1. BiCrTeO6 [P-31c]: r2SCAN+U shifted to the HSE06 gap onset of direct absorption at 1 per μm 3.78 eV, computed onset above band gap 0.11 eV, onset of direct absorption at 10 per μm 4.53 eV, direct absorption at 589 nm 0.00 per μm, efficiency of an ideal solar cell 0.5 μm thick by direct absorption 0.4 %
2. monoclinic Li2Bi(CO3)(PO4) [#4]: r2SCAN shifted to the HSE06 gap + spin-orbit coupling onset of direct absorption at 1 per μm 4.40 eV, computed onset above band gap 0.06 eV, onset of direct absorption at 10 per μm 4.41 eV, direct absorption at 589 nm 0.00 per μm, efficiency of an ideal solar cell 0.5 μm thick by direct absorption 0.0 %
3. trigonal cesium sodium technetium fluoride CsNaTcF6 [#163]: r2SCAN shifted to the HSE06 gap onset of direct absorption at 1 per μm 5.98 eV, computed onset above band gap 1.47 eV, onset of direct absorption at 10 per μm 7.71 eV, direct absorption at 589 nm 0.00 per μm, efficiency of an ideal solar cell 0.5 μm thick by direct absorption 0.0 %
4. tetragonal cesium rubidium cobalt chloride CsRb2CoCl5 [#140]: r2SCAN+U+rVV10 shifted to the HSE06 gap onset of direct absorption at 1 per μm 4.74 eV, computed onset above band gap 0.08 eV, onset of direct absorption at 10 per μm 5.97 eV, direct absorption at 589 nm 0.00 per μm, efficiency of an ideal solar cell 0.5 μm thick by direct absorption 0.0 %
5. tetragonal PrNdO2Br2 [#99]: r2SCAN+rVV10 shifted to the HSE06 gap (remark: 4f levels left out) onset of direct absorption at 1 per μm 6.15 eV, computed onset above band gap 0.59 eV, onset of direct absorption at 10 per μm 6.25 eV, direct absorption at 589 nm 0.00 per μm, efficiency of an ideal solar cell 0.5 μm thick by direct absorption 0.0 %
6. trigonal K3UGe2O8 [#164]: r2SCAN+U shifted to the HSE06 gap onset of direct absorption at 1 per μm 3.88 eV, computed onset above band gap 0.04 eV, onset of direct absorption at 10 per μm 4.19 eV, direct absorption at 589 nm 0.00 per μm, efficiency of an ideal solar cell 0.5 μm thick by direct absorption 0.1 %
7. monoclinic cesium aluminum selenide CsAlSe2 [#15]: r2SCAN+rVV10 shifted to the HSE06 gap onset of direct absorption at 1 per μm 4.46 eV, computed onset above band gap 0.58 eV, onset of direct absorption at 10 per μm 4.74 eV, direct absorption at 589 nm 0.00 per μm, efficiency of an ideal solar cell 0.5 μm thick by direct absorption 0.0 %
8. triclinic C2H7N4SBr [#2]: r2SCAN+rVV10 shifted to the HSE06 gap onset of direct absorption at 1 per μm 4.43 eV, computed onset above band gap 0.20 eV, onset of direct absorption at 10 per μm 4.47 eV, direct absorption at 589 nm 0.00 per μm, efficiency of an ideal solar cell 0.5 μm thick by direct absorption 0.0 %
9. RbKLi2Se2 [P4mm]: r2SCAN+rVV10 shifted to the HSE06 gap onset of direct absorption at 1 per μm 3.53 eV, computed onset above band gap 0.09 eV, onset of direct absorption at 10 per μm 4.29 eV, direct absorption at 589 nm 0.00 per μm, efficiency of an ideal solar cell 0.5 μm thick by direct absorption 1.1 %
10. triclinic C6H4BaN2O5 [#2]: r2SCAN+rVV10 shifted to the HSE06 gap onset of direct absorption at 1 per μm 4.55 eV, computed onset above band gap 0.09 eV, onset of direct absorption at 10 per μm 4.63 eV, direct absorption at 589 nm 0.00 per μm, efficiency of an ideal solar cell 0.5 μm thick by direct absorption 0.0 %
11. monoclinic C12H14N8S2 [#15]: r2SCAN+rVV10 shifted to the HSE06 gap onset of direct absorption at 1 per μm 4.76 eV, computed onset above band gap 0.02 eV, onset of direct absorption at 10 per μm 4.96 eV, direct absorption at 589 nm 0.00 per μm, efficiency of an ideal solar cell 0.5 μm thick by direct absorption 0.0 %
12. monoclinic C10H14N2O4Se [#4]: r2SCAN+rVV10 shifted to the HSE06 gap onset of direct absorption at 1 per μm 4.09 eV, computed onset above band gap 0.06 eV, onset of direct absorption at 10 per μm 4.56 eV, direct absorption at 589 nm 0.00 per μm, efficiency of an ideal solar cell 0.5 μm thick by direct absorption 0.0 %